## Li<sub>2</sub>EuMg<sub>2</sub>Ge<sub>2</sub> in R-3m, #166
HSE06 results
calculated band gap: 0.00 eV

## AgZn3(CO3)4 in C2
HSE06 results
calculated band gap: 1.28 eV

## LaAmZr<sub>2</sub>O<sub>7</sub> in Imma, #74
HSE06 results
calculated band gap: 3.24 eV

## Sc<sub>3</sub>Ni in Immm, #71
r²SCAN results
calculated band gap: 0.00 eV

## AcPtBr in P-3m1
HSE06 results
calculated band gap: 1.10 eV

## Rb2Na2OsO6 in C2/m
HSE06 results
calculated band gap: 2.53 eV

## Sr<sub>2</sub>PdSnO<sub>6</sub> in P2<sub>1</sub>/c, #14
HSE06 results
calculated band gap: 2.00 eV

## LaAu<sub>3</sub>Sc<sub>4</sub>O<sub>12</sub> in Im-3, #204
HSE06 results
calculated band gap: 3.48 eV

## Tl<sub>2</sub>MnNp<sub>2</sub>S<sub>6</sub> in C2/m, #12
r²SCAN+rVV10 results
calculated band gap: 0.89 eV

## C<sub>14</sub>H<sub>14</sub>N<sub>2</sub> in P-1, #2
HSE06 results
calculated band gap: 3.73 eV

## C<sub>16</sub>H<sub>12</sub>ClNOS in P-1, #2
HSE06 results
calculated band gap: 3.80 eV

## Cs<sub>3</sub>NaAg<sub>2</sub>F<sub>9</sub> in P-3m1, #164
r²SCAN results
calculated band gap: 0.48 eV

## GaAl<sub>3</sub>Sb<sub>4</sub> in P-43m, #215
HSE06 results
calculated band gap: 1.12 eV

## K6RuF12 in No. 148
r²SCAN results
calculated band gap: 0.00 eV

## C<sub>14</sub>H<sub>16</sub>N<sub>2</sub>NiO<sub>6</sub> in P2<sub>1</sub>/c, #14
HSE06 results
calculated band gap: 4.16 eV

## Y<sub>3</sub>TaO<sub>7</sub> in P-1, #2
HSE06 results
calculated band gap: 5.23 eV

## CaSb in P-62m, #189
HSE06 results
calculated band gap: 0.00 eV

## RbBeH<sub>3</sub> in P2<sub>1</sub>/c, #14
HSE06 results
calculated band gap: 5.42 eV

## NaRuCl<sub>5</sub> in C2/c, #15
HSE06 results
calculated band gap: 1.57 eV

## CsF<sub>5</sub> in P6<sub>3</sub>/mmc, #194
HSE06 results
calculated band gap: 3.45 eV

## ScZr<sub>2</sub>Au<sub>3</sub> in Cmmm, #65
r²SCAN results
calculated band gap: 0.00 eV

## grattarolaite (Fe<sub>3</sub>O<sub>3</sub>(PO<sub>4</sub>)) in R3m, #160
GW (G0W0@r²SCAN) results
calculated band gap: 3.41 eV

## Lu2MgSe4 in Fd-3m
HSE06 results
calculated band gap: 2.27 eV

## Sr<sub>2</sub>Pt<sub>2</sub>Sn in Immm, #71
HSE06 results
calculated band gap: 0.00 eV

## Bi<sub>6</sub>AtO<sub>12</sub> in R-3, #148
r²SCAN+rVV10 results
calculated band gap: 0.29 eV

## MgHgZn<sub>2</sub>S<sub>4</sub> in I-42m, #121
GW (G0W0@r²SCAN) results
calculated band gap: 3.06 eV

## cesium hexabromotungstate(IV) in Fm-3m, #225
r²SCAN+U+rVV10 results
calculated band gap: 1.53 eV

## Mn<sub>3</sub>Fe<sub>3</sub>(PO<sub>4</sub>)<sub>4</sub> in P2<sub>1</sub>, #4
HSE06 results
calculated band gap: 3.95 eV

## K<sub>3</sub>AgO<sub>2</sub> in Pnnm, #58
HSE06 results
calculated band gap: 3.06 eV

## In<sub>3</sub>BiSe in P2<sub>1</sub>/m, #11
HSE06 results
calculated band gap: 0.00 eV

## K<sub>2</sub>Na<sub>2</sub>IO<sub>6</sub> in C2/m, #12
HSE06 results
calculated band gap: 1.16 eV

## MnGa<sub>2</sub>F<sub>6</sub> in C2/c, #15
HSE06 results
calculated band gap: 5.38 eV